We ran r2SCAN+rVV10 on the (100) surface plane of BaCaSi in Pnma (12.7 Å film) and found that its surface energy is 1.0 J/m2.
When Sc4C2SSe in P-6m2 is calculated with HSE06 hybrid DFT (remark: doubtful: it includes the strain energy of another functional's geometry), the formation energy is -1.5 eV/atom.
When Zr2FePd in P4/mmm is calculated with DFT (PBEsol), the net magnetic moment is 0.2 μB/atom.
When La3FeAl2O9 in P-3m1 is calculated with HSE06 hybrid DFT (remark: doubtful), the calculated widest gap near the Fermi level is 3.606 eV.
We ran r2SCAN meta-GGA on OsAl2 in I4/mmm and found that its volume is 14 Å³/atom.
We ran DFT (PBEsol) on Ti5MnIr6 in P2/m (remark: not the ground state) and found that its volume is 14 Å³/atom.
We ran DFT-LDA on the (001) surface plane of VNiGe in P2_1/m (20.1 Å film) (remark: doubtful: it includes the strain energy of another functional's geometry) and found that its surface energy is 3.1 J/m2.
We ran r2SCAN meta-GGA on the (110) surface plane of ordered Hg0.5Zn0.5Te in I-42d (6.7 Å film) and found that its ionization energy is 5.3 eV.
When V substituting for W in Nb5WC3 in P3m1 (1 in 4) is calculated with r2SCAN meta-GGA, the lattice constant a is 3.115 Å, the lattice constant c is 14.74 Å, the mean distance from the doped site to its 3 nearest neighbours is 2.083 Å and the change in volume per atom is -0.388 %.
We ran PET-MAD-S 1.6 (machine-learned potential) on a magnesium atom occupying a palladium lattice site in MoSi2-type Ti2Pd in I4/mmm (1 in 9) and found that its substitution energy is 1.8 eV.
When the (10-10) surface plane of Fe5Sn in P-3m1 (7.1 Å film) is calculated with HISS (remark: doubtful: it includes the strain energy of another functional's geometry), the surface energy is 1.7 J/m2.
We ran r2SCAN meta-GGA on the (100) surface plane of Mg2AgAlS4 in I-42m (11.3 Å film) and found that its surface energy is 0.9 J/m2.